r2SCAN run on monoclinic Hf3In2Zr2 in C2/m finished: shear modulus = 53.3 GPa, elastic modulus (E) = 137 GPa, Poisson ratio (ν) = 0.28, density ρ = 10.2 g cm⁻³, bulk modulus under hydrostatic loading = 104 GPa, A^U = 0.89